With rev-vdW-DF2, we obtain for MoF₅ on the (110) surface of molybdenum precovered with 7.1 fluorine atoms per nm² (slab area 1.12 × 10⁻¹⁴ cm² per cell) (remark: the layer rearranges into a higher form than its reference, and a lower one may exist; it may split as it lands) a shortest Mo_ads–Mo_surf distance of 2.64 Å, a shortest adsorbate-to-substrate F–Mo bond distance of 2.12 Å and a longest Mo-F bond length in the adsorbate of 2.04 Å.

With rev-vdW-DF2, we obtain for surface-bound MoO(H₂O)N on (001)-oriented, Mo/N-terminated beta-phase Mo₂N a shortest Mo_ads–Mo_surf distance of 2.53 Å, a shortest adsorbate-to-substrate N–Mo bond distance of 2.09 Å, a shortest adsorbate-to-substrate O–Mo bond distance of 2.03 Å, a Mo–N bond length in the adsorbate of 1.81 Å, a longest Mo-O bond length in the adsorbate of 2.22 Å and a longest O-H bond length in the adsorbate of 0.99 Å.